GGA-PBEsol predicts that the (100) surface of CaIrFeGe2 (I-4m2) (4.1 Å film) has a DOS near EF (about ±0.2 eV) of 0.642 states/eV per atom, a spin polarization near EF of -37.64 % and a maximum local spin moment of 2.415 Bohr magnetons.
r²SCAN gives Hf₂Ru₆C (No. 225) a DOS near EF (about ±0.2 eV) of 0.838 states/eV per atom.
r²SCAN predicts that a slab cut parallel to the (010) plane of RhCu₅ (≈7 Å thick, Cu → Pt substitution at the outermost Cu sites) has a DOS near EF (about ±0.2 eV) of 0.993 states/eV per atom.
GGA-PBEsol predicts that a slab cut parallel to the (100) plane of SrFeCoSi₂ (≈12-Å-thick layer) has a DOS near EF (about ±0.2 eV) of 0.652 states/eV per atom, a spin polarization near EF of -9.27 % and a maximum local spin moment of 1.782 Bohr magnetons.
LDA predicts that the LaCoGe₂ (001) surface (No. 63) (t_film = 12.6 Å) has a DOS near EF (about ±0.2 eV) of 0.824 states/eV per atom.
GGA-PBEsol gives La₅PtZn₄ (No. 123) a DOS near EF (about ±0.2 eV) of 0.961 states/eV per atom.
GGA-PBEsol predicts that a slab cut parallel to the (10-11) plane of MgAg₃Ga₃ (ca. 13 Å thick, in the ordered crystal's own setting, outermost Ag sites occupied by Li) has a DOS near EF (about ±0.2 eV) of 0.281 states/eV per atom.
GGA-PBEsol predicts that the (001) surface of RhAg8 (I4/mmm) (6.1 Å film) (remark: doubtful) has a DOS near EF (about ±0.2 eV) of 0.373 states/eV per atom.
HSE12 predicts that the (001) surface of TaGe (P213) (7.6 Å film) has a DOS near EF (about ±0.2 eV) of 0.294 states/eV per atom.
r²SCAN predicts that the Ag₃Cu₇ (110) surface (No. 99) (t_film = 5.8 Å) (remark: doubtful) has a DOS near EF (about ±0.2 eV) of 0.268 states/eV per atom.
r2SCAN+SOC predicts that the Ga₃NAsSb (100) surface (No. 44) (t_film = 7.5 Å) has a DOS near EF (about ±0.2 eV) of 0.113 states/eV per atom.
optB88-vdW gives the (110) surface of Ti3Fe2Ga (P4/mmm) (4.1 Å film) a DOS near EF (about ±0.2 eV) of 0.824 states/eV per atom.
GGA-PBEsol gives the (10-10) surface of Ti3ZnN (P63/mmc) (14.7 Å film) a DOS near EF (about ±0.2 eV) of 0.686 states/eV per atom.
GGA-PBEsol gives the LaNi₄Zn₂ (100) surface (No. 139) (t_film = 9.3 Å) a DOS near EF (about ±0.2 eV) of 0.745 states/eV per atom.
LDA gives a sheet of GeTiTe3 (R-3) (1 layer) a DOS near EF (about ±0.2 eV) of 0.638 states/eV per atom and a maximum local spin moment of 0.000 Bohr magnetons.
HSE gives the LaIrGeN (100) surface (No. 129) (t_film = 8.1 Å) a DOS near EF (about ±0.2 eV) of 0.167 states/eV per atom.
GGA-PBEsol gives the (101) surface of rutile VO2 (P42/mnm) (7.2 Å film) a DOS near EF (about ±0.2 eV) of 0.322 states/eV per atom, a spin polarization near EF of 75.21 % and a maximum local spin moment of 1.313 Bohr magnetons.
GGA-PBEsol predicts that the Ti₂Ni₂Al (100) surface (No. 127) (t_film = 6.7 Å) has a DOS near EF (about ±0.2 eV) of 1.073 states/eV per atom.
HSE gives the La₃GeS₂ (001) surface (No. 71) (t_film = 6.3 Å) a DOS near EF (about ±0.2 eV) of 0.371 states/eV per atom.
r²SCAN predicts that the IrCo₂ (100) surface (No. 12) (t_film = 8.9 Å) has a DOS near EF (about ±0.2 eV) of 0.907 states/eV per atom, a spin polarization near EF of -43.66 % and a maximum local spin moment of 2.099 Bohr magnetons.
HSE12 predicts that Y₂ScAu₂ (No. 127) has a DOS near EF (about ±0.2 eV) of 0.995 states/eV per atom.
GGA-PBEsol predicts that the NiTi martensite (001) surface (t_film = 4.6 Å) has a DOS near EF (about ±0.2 eV) of 1.049 states/eV per atom.
GGA-PBEsol predicts that the (11-20) surface of MnFe2Ni (P3m1) (4.9 Å film) (remark: doubtful) has a DOS near EF (about ±0.2 eV) of 1.142 states/eV per atom, a spin polarization near EF of -31.91 % and a maximum local spin moment of 3.559 Bohr magnetons.
GGA-PBEsol predicts that the rock-salt cadmium oxide (001) surface (t_film = 21.2 Å) has a DOS near EF (about ±0.2 eV) of 0.235 states/eV per atom.
GGA-PBEsol predicts that the RuNi₈ (100) surface (No. 139) (t_film = 11.2 Å) has a DOS near EF (about ±0.2 eV) of 1.679 states/eV per atom, a spin polarization near EF of -34.96 % and a maximum local spin moment of 0.816 Bohr magnetons.
HSE gives the (001) surface of Ti2TaCo3 (Imma) (11.8 Å film) a DOS near EF (about ±0.2 eV) of 0.421 states/eV per atom.
MS-B86bl gives SnGe₃ (No. 10) a DOS near EF (about ±0.2 eV) of 0.057 states/eV per atom.
MS-PBEl gives IrPt₃ (No. 129) a DOS near EF (about ±0.2 eV) of 1.405 states/eV per atom.
MS1 predicts that an isolated sheet of TaMo₄Se₁₀ (No. 1) (1-layer) has a DOS near EF (about ±0.2 eV) of 0.397 states/eV per atom.
BEEF-vdW gives the (010) surface of Ta2Ti3C5 (Immm) (8.7 Å film) a DOS near EF (about ±0.2 eV) of 0.232 states/eV per atom.
r²SCAN gives Sc₂Pt₂Ga₃Al (No. 8) a DOS near EF (about ±0.2 eV) of 0.351 states/eV per atom.
r²SCAN gives the (010) surface of LaY2RhPd2Sn3 (Amm2) (19.4 Å film) a DOS near EF (about ±0.2 eV) of 0.455 states/eV per atom.